Ti3NbN (Pm-3m, #221), on the lattice of Hf3NbN | r²SCAN | mean distance to the nearest neighbour 2.402 Å | mean distance from the Ti site to its 2 nearest neighbours 2.218 Å
B20 NiSi, +4.5% shear strain between [001] and [110] | r²SCAN | mean distance to the nearest neighbour 2.335 Å | shortest distance from Ni to its first shell of neighbours 2.308 Å | longest distance from Ni to its first shell of neighbours 2.438 Å
Ga2Se2Te (I4_1md, #109), +1% biaxial strain in the (100) plane, other dimensions held | HSE06 | mean distance to the nearest neighbour 2.463 Å | shortest distance from Ga to its first shell of neighbours 2.436 Å | longest distance from Ga to its first shell of neighbours 2.572 Å
rock-salt SnTe, -2.4% uniaxial strain along [001], other dimensions held | r²SCAN | mean distance to the nearest neighbour 3.111 Å | shortest distance from Te to its first shell of neighbours 3.111 Å | longest distance from Te to its first shell of neighbours 3.188 Å
Ti4Mo3 (I4/mmm), on the lattice of V4Mo3 | r²SCAN | mean distance to the nearest neighbour 2.612 Å | mean distance from the Ti site to its 8 nearest neighbours 2.667 Å
HRhS2 (Pmn2_1, #31), +1.6% biaxial strain in the (010) plane, other dimensions held | HSE06+D3 | mean distance to the nearest neighbour 1.853 Å | shortest distance from Rh to its first shell of neighbours 2.364 Å | longest distance from Rh to its first shell of neighbours 2.407 Å
V4Ru8Ga3Si (Pmmm, #47), -3% uniaxial strain along [010], other dimensions held | r²SCAN | mean distance to the nearest neighbour 2.548 Å | shortest distance from Si to its first shell of neighbours 2.539 Å | longest distance from Si to its first shell of neighbours 2.539 Å
Cd2Mg4S5Se (P3m1, #156), +4.5% shear strain between [11-20] and [0001] | HSE06 | mean distance to the nearest neighbour 2.484 Å | shortest distance from Se to its first shell of neighbours 2.575 Å | longest distance from Se to its first shell of neighbours 2.608 Å
AgCdSbSe2 (P2_1/m, #11) | GGA-PBEsol | mean distance to the nearest neighbour 2.609 Å | lattice constant b 5.509 Å | lattice constant c 7.426 Å | β of the conventional cell 102.4 ° | mean distance from the Cd site to its 5 nearest neighbours 2.888 Å
Os4FeGa5 (P4/mmm, #123), +1.6% biaxial strain in the (110) plane, other dimensions held | GGA-PBEsol | mean distance to the nearest neighbour 2.592 Å | shortest distance from Fe to its first shell of neighbours 2.546 Å | longest distance from Fe to its first shell of neighbours 2.574 Å
Mg2Cd3Se4Te (Imm2, #44), on the lattice of Mg2Zn3Se4Te | HSE06 | mean distance to the nearest neighbour 2.529 Å | mean distance from the Cd site to its 4 nearest neighbours 2.579 Å
VNiGe (P-6m2, #187), +3% shear strain between [0001] and [1-100] | r²SCAN | mean distance to the nearest neighbour 2.426 Å | shortest distance from V to its first shell of neighbours 2.651 Å | longest distance from V to its first shell of neighbours 2.728 Å
GeSnSTe (R3m, #160), +3.6% shear strain between [11-20] and [0001] | HSE06 | mean distance to the nearest neighbour 2.761 Å | shortest distance from S to its first shell of neighbours 2.721 Å | longest distance from S to its first shell of neighbours 3.337 Å
Ta2ZnBr6 (C2/m, #12), on the lattice of Ta2CdBr6 | r2SCAN+D3(BJ) | mean distance to the nearest neighbour 2.611 Å | mean distance from the Zn site to its 6 nearest neighbours 2.637 Å
Ti3GaC (Pm-3m), +3% biaxial strain in the (001) plane, other dimensions held | r²SCAN | mean distance to the nearest neighbour 2.279 Å | shortest distance from Ti to its first shell of neighbours 2.073 Å | longest distance from Ti to its first shell of neighbours 2.135 Å
TaW7 (C2/m, #12), +1.6% uniaxial strain along [100], other dimensions held | r²SCAN | mean distance to the nearest neighbour 2.753 Å | shortest distance from W to its first shell of neighbours 2.749 Å | longest distance from W to its first shell of neighbours 2.805 Å